Calculated properties

Crystal	Symmetry	Case	Theory	Result
AlI3	-	2D form, in-plane ε_xx = ε_yy = +1%	PBEsol	IP 6.28 eV
PbSiO4	Cmmm	on the lattice of HfSiO4	LDA	calculated bandgap 0.71 eV